Calculated properties

Task: estimate the r2SCAN+rVV10//rev-vdW-DF2 result for the reaction HI* + F* → HF* + I* on Ru(0001) precovered with 11.8 O per nm² (1.02 nm² cell) (remark: the same calculation in rev-vdW-DF2 missed its lab check on clean surfaces' barriers; the barrier may be too low, as DFT didn't follow the whole path; DFT didn't follow the whole path).
Answer: energy barrier measured from the isolated adsorbed reactants 0.79 eV and E_a,rev (from separately adsorbed products) 2.10 eV

Task: estimate the r2SCAN+rVV10//rev-vdW-DF2 result for the reaction hfac* + CH3OH* → Hhfac* + CH3O* on Rh(211) (Hhfac: hexafluoroacetylacetone (enol), hfac: hexafluoroacetylacetonate) (remark: the same calculation in rev-vdW-DF2 missed its lab check; the slab's lower magnetic state isn't used).
Answer: energy barrier measured from the isolated adsorbed reactants 0.42 eV

Task: estimate the r2SCAN+rVV10//rev-vdW-DF2 result for the reaction Mo((CH3)3CN)* + O* → Mo(CH3C(CH2)(CH3)N)* + OH* on Mo(110) (remark: the same calculation in rev-vdW-DF2 missed its lab check; a bond is so stretched that an adsorbate may be little more than its pieces; a ligand is bound by another atom than usual; the barrier may be far too high, as the path may not begin at the reactant's lowest pose).
Answer: energy barrier measured from the isolated adsorbed reactants 1.85 eV

Q: What does rev-vdW-DF2 give for the reaction Ir(cod)(Cp)* + O* → Ir(cod)* + cyclo[CH(O)CHCHCHCH]* on Ir(211) (cod: 1,5-cyclooctadiene) (remark: this method missed its lab check; the path may rise further; a much lower path may exist; only an estimate, as no saddle converged)?
A: The energy barrier measured from the isolated adsorbed reactants is 1.62 eV.

Q: What does rev-vdW-DF2 give for the elementary step MoCl₄* + SiI₃* → MoCl₃* + SiClI₃* on Si-terminated tetragonal MoSi₂(112) (remark: this method missed its lab check; the surface itself rearranges; further bonds break past the saddle)?
A: The energy barrier measured from the isolated adsorbed reactants is 0.39 eV.

Task: estimate the optB88-vdW//rev-vdW-DF2 result for the reaction SiBr* + H* → HBr* + Si* on Si-terminated C54-TiSi2(111) (remark: the same calculation in rev-vdW-DF2 missed its lab check; only an estimate, as no saddle converged).
Answer: energy barrier measured from the isolated adsorbed reactants 1.49 eV

Q: What does r2SCAN+rVV10//rev-vdW-DF2 give for the reaction Ti(NH2)Br* + H* → Ti(NH2)* + HBr* on N/Ti-terminated TiN(100) (remark: the same calculation in rev-vdW-DF2 missed its lab check; freeing the products takes more than this barrier; a lower minimum lies just before the saddle; a reactant or product has no intact minimum)?
A: The energy barrier measured from the isolated adsorbed reactants is 3.08 eV.

Q: What does r2SCAN+rVV10//rev-vdW-DF2 give for the reaction TiCl4* + AlH3* → AlH3Cl* + TiCl3* on Al-terminated γ-TiAl(110) (remark: the same calculation in rev-vdW-DF2 missed its lab check; the slab's lower magnetic state isn't used)?
A: The energy barrier measured from the isolated adsorbed reactants is 0.42 eV.